Calculations on trigonal SiGe$_{3}$ (P3m1, #156) (ε$_{biax}$ = +3% in the (0001) plane, all other strains zero) with r2SCAN meta-GGA yield a strain-induced change in total energy of 22.50 meV/atom and a mean in-plane stress (negative in compression) of 5.282 GPa. Calculations on trigonal NbTiMoS$_{6}$ (P3m1, #156) (-1% isotropic strain within the (0001) plane) with r²SCAN+D3(BJ) yield a strain-induced change in total energy of 3.085 meV/atom and a mean in-plane stress (negative in compression) of -2.617 GPa. Calculations on rhombohedral Ca$_{2}$MgRhO$_{6}$ (R$\bar{3}$, #148) (-3.6% isotropic strain within the (0001) plane) with PET-OMat-S (machine-learned potential) (remark: not the ground state) yield a strain-induced change in total energy of 25.15 meV/atom and a mean in-plane stress (negative in compression) of -9.514 GPa. Calculations on orthorhombic Li$_{6}$TaBiO$_{8}$ (Fmm2, #42) (-2% uniaxial deformation along [010]) with DFT (PBEsol) yield a strain-induced change in total energy of 1.744 meV/atom and a σ$_{uniaxial}$ (tensile > 0) of -2.905 GPa. Calculations on Pd (Fm-3m) (-0.75% biaxial strain in the (111) plane) with MEAM (force field) yield a strain-induced change in total energy of 1.564 meV/atom and a mean in-plane stress (negative in compression) of -2.330 GPa. With PET-MAD-S 1.6 (machine-learned potential), we obtain for hexagonal TaNbPd$_{6}$ (P$\bar{6}$m2, #187) (-1% isotropic strain within the (11$\bar{2}$0) plane) a strain-induced change in total energy of 2.862 meV/atom and a mean in-plane stress (negative in compression) of -3.032 GPa. With r2SCAN meta-GGA, we obtain for tetragonal YbPd$_{2}$Pt (P4/mmm, #123) (-1.6% isotropic strain within the (001) plane) a strain-induced change in total energy of 5.317 meV/atom and a mean in-plane stress (negative in compression) of -3.023 GPa. Calculations on tetragonal MnPt$_{3}$ (P4/mmm, #123) (+0.8% isotropic strain within the (001) plane) with DFT (PBEsol) (remark: doubtful) yield a strain-induced change in total energy of 1.791 meV/atom. Calculations on monoclinic C$_{13}$H$_{11}$Br$_{2}$N$_{2}$Sb (Cm, #8) (+2% isotropic strain within the (001) plane) with r2SCAN meta-GGA yield a strain-induced change in total energy of 0.364 meV/atom and a mean in-plane stress (negative in compression) of 0.205 GPa. With r2SCAN meta-GGA, we obtain for MgCd4S4Te (R3m) (+1.2% uniaxial strain along [0001]) a strain-induced change in total energy of 0.774 meV/atom and a σ$_{uniaxial}$ (tensile > 0) of 0.785 GPa. Calculations on tetragonal HfPdAg (I4mm, #107) (+1% uniaxial deformation along [110]) with CHGNet 0.3.0 (machine-learned potential) yield a strain-induced change in total energy of 0.521 meV/atom and a σ$_{uniaxial}$ (tensile > 0) of 0.834 GPa. With PET-OMat-S+D3(BJ) (machine-learned potential), we obtain for tetragonal Mg$_{2}$HgZnS$_{4}$ (I$\bar{4}$2m, #121) (shear strain of +0.75% between the [100] and [001] directions) a strain-induced change in total energy of 0.106 meV/atom and a τ$_{shear}$ of 0.208 GPa. With r2SCAN meta-GGA, we obtain for rhombohedral In$_{7}$Te$_{10}$ (R32, #155) (ε$_{biax}$ = +1.5% in the (0001) plane, all other strains zero) a strain-induced change in total energy of 1.511 meV/atom and a mean in-plane stress (negative in compression) of 0.438 GPa. With PET-OMat-S (machine-learned potential), we obtain for tetragonal TaRu (P4/mmm, #123) (-1.5% uniaxial deformation along [001]) a strain-induced change in total energy of 2.261 meV/atom and a σ$_{uniaxial}$ (tensile > 0) of -2.876 GPa. Calculations on antiperovskite tetracobalt nitride (-2% uniaxial deformation along [001]) with SevenNet-l3i5 (machine-learned potential) yield a strain-induced change in total energy of 1.758 meV/atom and a σ$_{uniaxial}$ (tensile > 0) of -2.768 GPa. With r2SCAN meta-GGA, we obtain for trigonal GeSi$_{5}$ (P3m1, #156) (+2.4% strain along [11$\bar{2}$0], no Poisson relaxation) a strain-induced change in total energy of 6.825 meV/atom and a σ$_{uniaxial}$ (tensile > 0) of 4.406 GPa. With DFT (PBEsol), we obtain for tetragonal Mn$_{2}$CoGe (P4/mmm, #123) (-3% isotropic strain within the (001) plane) a strain-induced change in total energy of 18.76 meV/atom and a mean in-plane stress (negative in compression) of -8.276 GPa. Calculations on tetragonal Au$_{3}$AgIn$_{3}$Sb$_{2}$ (I$\bar{4}$m2, #119) (-3% isotropic strain within the (110) plane) with PET-OMAD-S (machine-learned potential) yield a strain-induced change in total energy of 7.462 meV/atom and a mean in-plane stress (negative in compression) of -1.775 GPa. Calculations on YMnFeGe2 (I-4m2) (-0.75% biaxial strain in the (001) plane) with DFT-LDA yield a strain-induced change in total energy of 1.338 meV/atom and a mean in-plane stress (negative in compression) of -1.676 GPa. Calculations on orthorhombic tridymite (SiO2) (C2221) (+3.6% shear strain between [001] and [100]) with PET-OMat-S (machine-learned potential) yield a strain-induced change in total energy of 1.453 meV/atom and a τ$_{shear}$ of 0.792 GPa. Calculations on monoclinic Ga$_{4}$AlSb$_{5}$ (Cm, #8) (+1.5% uniaxial deformation along [0001]) with r2SCAN meta-GGA yield a strain-induced change in total energy of 1.963 meV/atom and a σ$_{uniaxial}$ (tensile > 0) of 1.483 GPa. Calculations on orthorhombic Ta$_{3}$Cr$_{5}$ (Cmmm, #65) (+3% strain along [010], no Poisson relaxation) with PET-OMAD-S (machine-learned potential) yield a strain-induced change in total energy of 10.96 meV/atom and a σ$_{uniaxial}$ (tensile > 0) of 8.398 GPa. With MACE-MPA-0 (machine-learned potential), we obtain for rhombohedral TiNb$_{3}$Co$_{7}$Cu (R3m, #160) (-3% uniaxial deformation along [11$\bar{2}$0]) a strain-induced change in total energy of 7.754 meV/atom and a σ$_{uniaxial}$ (tensile > 0) of -6.534 GPa. Calculations on hexagonal Mn$_{3}$Sn (P6$_{3}$/mmc, #194) (shear strain of +2.4% between the [0001] and [1$\bar{1}$00] directions) with r2SCAN meta-GGA (remark: doubtful) yield a strain-induced change in total energy of 1.811 meV/atom and a τ$_{shear}$ of 1.462 GPa.